compound, space group, functional, Debye characteristic temperature from elastic data [K], measured
wurtzite BeO, -, GGA-PBEsol, 1237, Debye temperature 1173 K (approximate)
wurtzite ZnO, P63mc, PET-OMAD-S (machine-learned potential), 382.2, Debye temperature 416 K